NdHO (neodymium hydride oxide) (P4/nmm)
functional: DFT (r2SCAN)
bulk/shear modulus ratio: 1.85
longitudinal wave velocity: 5.62 km s⁻¹
shear wave velocity: 3.15 km s⁻¹
mean sound velocity vm: 3.50 km s⁻¹
ΘD: 428 K
amorphous limit of the lattice thermal conductivity: 1.1 W/(m·K)

YNb2Ru2 (I4/mmm)
functional: DFT (r2SCAN)
C11: 215 GPa
C12: 141 GPa
C13: 125 GPa
C33: 207 GPa
C44: 31.4 GPa
C66: 71.6 GPa

Ti2Pt2AlSb (I-42d)
functional: DFT (r2SCAN)
calculated SOC-corrected minimum direct gap: 0.84 eV

ordered YGe0.5Si0.5 (Pmc21)
functional: DFT (r2SCAN)
3p orbital population per Si atom (occupied states): 2.9
centroid of the occupied Si 3p PDOS (EF = 0): -2.88 eV

Sr3Pd2Zn2P4 (P-3m1)
functional: DFT (r2SCAN)
average QTAIM atomic volume of Sr: 18.5 Å³
average QTAIM atomic volume of Pd: 22.7 Å³
average QTAIM atomic volume of Zn: 14.7 Å³
average QTAIM atomic volume of P: 26.2 Å³

Hf2Ir2Sn (P4/mbm)
functional: DFT (r2SCAN)
ΔEf: -0.8 eV atom⁻¹

(NH4)2CrF6 (P-3m1)
functional: r²SCAN+U+rVV10 shifted to the HSE06 gap
refractive index extrapolated to infinite wavelength: 1.56
electronic dielectric constant: 2.45
optical constant n at 589 nm: 1.58
long-wavelength birefringence: 0.004
optical anisotropy Δn (589 nm): 0.004
νd: 39

Nb13Pt3 (Amm2)
functional: DFT (r2SCAN)
ΔEf: -0.3 eV atom⁻¹